crystal  symmetry  method  remark  ω$_{max}$(Γ) [cm-1]
Bi$_{3}$Sb  Im$\bar{3}$m, #229  MACE-MPA-0 (machine-learned potential)  without LO-TO splitting  27
Fe-Mn-Pt-Ni compound Fe$_{3}$MnPtNi$_{7}$  Pmmm, #47  SevenNet-0 (machine-learned potential)  without LO-TO splitting  272
KHf2Cl6  P-31m  PET-OMat-S (machine-learned potential)  without LO-TO splitting  281
Ba-Ag-Bi compound Ba$_{3}$Ag$_{2}$Bi$_{4}$  C2/m, #12  DFT (r2SCAN)  without LO-TO splitting  139
SrMgPd2Zn  I-4m2  PET-MAD-S 1.6 (machine-learned potential)  without LO-TO splitting  266
strontium copper fluoride (SrCu$_{6}$F$_{8}$)  R$\bar{3}$, #148  PET-MAD-S 1.6 (machine-learned potential)  without LO-TO splitting  405
Co-Pd compound CoPd$_{5}$  R32, #155  PET-OMat-S (machine-learned potential)  without LO-TO splitting  220
Pt-Pd-Ga compound PtPd$_{2}$Ga  P4/mmm, #123  PET-OMat-S (machine-learned potential)  without LO-TO splitting  211